1. Bi2O2Se (I4/mmm), +1.2% shear strain between [100] and [001]: optB88-vdW theoretical minimum direct band gap 1.250 eV
2. MgP (I4/mmm, No. 139): B1WC theoretical minimum direct band gap 1.159 eV
3. Cd2Ge2AsP3 (C2): GW (G₀W₀@HSE06) theoretical minimum direct band gap 1.575 eV
4. Ag₂CaGeS₄ (I222, No. 23), +1.5% [100] uniaxial strain, lateral dimensions fixed: MS0 theoretical minimum direct band gap 1.162 eV